DFT results

## Ag1 Ca3 Cl1 F3 H1 (001) in Imm2
DFT-r2SCAN results
surface energy σ: 0.1 J/m2

## Cr1 Mg2 Na4 O8 Si1 in P1
r2SCAN+U results
remark: the magnetic order is undecided
magnetic moment per atom: 0.1 Bohr magnetons per atom

## InN (indium(III) nitride) in Pbam
DFT-r2SCAN results
calculated density: 6.73 g/cm^3
formation energy ΔEcp relative to the most competing phases: 30 meV atom⁻¹
E_coh per atom: 3.66 eV per atom
lab value: InN (P63mc): cohesive energy 3.86 eV per atom (heats of formation); InN (hexagonal, P63mc): density 6.88 g/cm³ (298 K)

## Sc2NiS in Cmcm
DFT-r2SCAN results
signed spin polarisation of the current (majority +, minority −): 0.00 %
lowest intraband plasma frequency over all polarization directions: 1.54 eV
maximum directional plasma frequency ωp,max: 4.01 eV
ρλ figure of merit: 15.4 10⁻¹⁶ Ω m²
ρ × λ (best axis): 11.2 10⁻¹⁶ Ω m²
worst-axis ρλ product: 54.7 10⁻¹⁶ Ω m²

## HgTiO3 (mercury titanate) in R3c
r2SCANh results
magnetic moment per atom: 0.0 Bohr magnetons per atom

## AlTe in P-3m1, carriers: electrons
a model fitted to full electron-phonon transport (PBEsol, on bands fitted to HSE06's) results
maximum n-type power factor: 11 μW/(cm K²)

## SrBeI4 in I41/a
r2SCAN+rVV10 results
formation enthalpy: -1.2 eV per atom

## Cu2 Hg1 S3 Si1 Te1 in Cm
DFT-r2SCAN results
r2SCAN-BTE κl ∥ a at 300 K: 1.18 W/mK
BTE-calculated b-direction phonon thermal conductivity κph at 300 K in r2SCAN: 1.04 W/mK
lattice contribution to the c-axis thermal conductivity at 300 K from Boltzmann transport theory at the r2SCAN level: 0.89 W/mK
phonon mean free path at which the normalized cumulative κL reaches 0.5 (BTE with r2SCAN, T = 300 K): 24.9 nm
mean κ_lat at 300 K with no phonon–isotope scattering (r2SCAN phonon BTE): 1.00 W/mK
four-phonon contribution to the total scattering rate of heat-carrying phonons at 300 K (BTE, r2SCAN): 28.6 %

## AuS (gold monosulfide) in P2_1/c
DFT-HSE06 results
calculated smallest direct band-gap energy Eg,dir: 1.59 eV

## Pb4AsP3 in P-1
r2SCAN's bands fitted to HSE06's (with spin-orbit coupling) results
bandgap of the input band structure (HSE06 with SOC): 0.82 eV

## Ag2BiInS4 in P2/c
DFT-r2SCAN results
magnetic moment per atom: 0.0 Bohr magnetons per atom

## Ti3Ru3AsP2 in Cm
r2SCAN+rVV10 results
volume: 14 Å³/atom

## TaS2 in P63/mmc
DFT-r2SCAN results
RMS Fermi velocity vF,rms: 2.49 10⁵ m/s
Drude plasma frequency for E ∥ a: 2.50 eV
ωp (E ∥ b): 2.50 eV
plasma frequency along the c axis: 0.95 eV

## MgBe3Te4 in C2
G₀W₀@r2SCAN (with r2SCAN's spin-orbit coupling added) results
calculated lowest direct G₀W₀ quasiparticle gap including SOC: 3.11 eV
lowest direct bandgap relative to the fundamental bandgap (one-shot GW with spin-orbit interaction): 0.00 eV

## Ca2 Si1 Te1 Zn1 in P6_3/mmc, temperature: 300
Boltzmann equation in r2SCAN results
mean phonon Γ/ω (r2SCAN, 300 K): 1.1 %
proportion of κL due to wave-like phonon tunnelling at 300 K (Boltzmann equation, r2SCAN): 2.33 %

## Ge2 Hg1 O5 in Pbam
DFT-HSE06 results
calculated smallest direct band-gap energy Eg,dir: 2.49 eV
calculated density: 8.01 g/cm^3
formation energy ΔEcp relative to the most competing phases: 74 meV atom⁻¹